Computed values

CoNi5Cu4 [P4/mmm], -2.4% axial strain along [100] at fixed cross-section | DFT-PBEsol | magnetic moment per atom 0.3 μB/atom